Simulation summary

V_O–2H complex near the interface of SiO2 on the polar Al0.25Ga0.75N faces, 1.0 Å into the amorphous SiO2 from interface 1, the metal face, (0001), of Al0.25Ga0.75N against SiO2; HISS (remark: one site in one model; the same calculation in HSE06 missed its lab check); transition level above valence band of Al0.25Ga0.75N (+2/0) 2.51 eV
single Hf atom adsorbed at a close-packed step of Cu(100); transition-state theory on PBEsol with r2SCAN+rVV10's prefactor (remark: the same calculation in r2SCAN+rVV10 missed its lab check on barriers; the adatom is metastable, as it's lower once it enters or rearranges the surface); rate per path of hopping on the terrace (25 °C) 47 s⁻¹; rate per path of hopping on the terrace (100 °C) 6300 s⁻¹; rate per path of hopping on the terrace (250 °C) 1.7e+06 s⁻¹; rate per path of hopping on the terrace (400 °C) 3.7e+07 s⁻¹
hexagonal BN, O atom occupying a N lattice site (O_N), net spin 0 μB at charge +1 and 1 μB at charge 0; HSE06 (remark: from an extrapolated curve; such values missed their lab check); relaxation energy (charge 0, from the geometry of charge +1) 1.04 eV; Huang Rhys factor (charge 0, from the geometry of charge +1) 19
B-Nb2O5 in C2/c, no. 15, Ag in an interstitial position (Ag_i); r2SCAN with HSE06 band edges (remark: a lower state may be missing; less sure for a partly filled d or f shell; an unsure finite-size correction; a charge may not be stable; the host's gap is unsure); transition level above valence band (+5/+4) 0.81 eV; transition level below conduction band (+5/+4) 3.25 eV; transition level above valence band (+4/+3) 0.98 eV; transition level below conduction band (+4/+3) 3.08 eV
indium gallium zinc oxide InGaZnO4 in P2/m, no. 10, N-Sn pair (N_O–Sn_In), with its cations ordered, on the In site with 6 O neighbours at a mean 2.19 Å and the O site with 1 Ga + 3 In neighbours at a mean 2.15 Å, net spin 1 μB at charge +3 and 2 μB at charge +2, in a metastable form at charge +2; HISS (remark: it has rearranged away from the named sites; one charge is never the lowest (negative U); the pair isn't bound at some charges; one vibration describes it poorly; from an extrapolated curve; such values missed their lab check); Huang Rhys factor (charge +2, from the geometry of charge +3) 58
indium phosphide InP, Se-vacancy pair (Se_P–V_P), charge +1, spin 1/2, about C1 symmetry, nucleus: In with 4 P at 2.55 to 2.57 Å, 8.4 Å from the atom with the most spin; PBEsol on HSE06 geometries (remark: this charge is never the stable one); net spin on the atom (in its Voronoi cell) 0.017 electrons
bare Au(111) facet, reaction NH3 → NH2* + H* (dissociative adsorption), 1.16 nm² cell; transition-state theory on RPBE//r2SCAN+rVV10 (remark: r2SCAN+rVV10 missed its lab check on barriers); log10 of the rate of crossing the barrier in s⁻¹ (from the gas at 1 Torr, per free site, 100 °C) -24.9; log10 of the rate of crossing the barrier in s⁻¹ (from the gas at 1 Torr, per free site, 200 °C) -19.1; log10 of the rate of crossing the barrier in s⁻¹ (from the gas at 1 Torr, per free site, 300 °C) -15.2; log10 of the rate of crossing the barrier in s⁻¹ (from the gas at 1 Torr, per free site, 400 °C) -12.5
intermetallic NbAl3 in I4/mmm, no. 139, D022 structure, in hydrostatic tension; PBEsol (remark: not checked against measurements); ideal hydrostatic tensile strength (first peak of the true stress) 22.8 GPa; engineering mean linear strain at the peak stress 16 %